DFT results

compound  system  method  remark  energy released on adsorbing a free atom from vacuum (positive if exothermic) [eV]
single Ti atom adsorbed on bare Ge(100) in the p(2×2) asymmetric-dimer reconstruction  surface reaction allowed  rev-vdW-DF2  the same calculation in r2SCAN+rVV10 missed its lab check; an atom lies within the surface; it reacts with the surface, and a lower structure may well be missing  5.64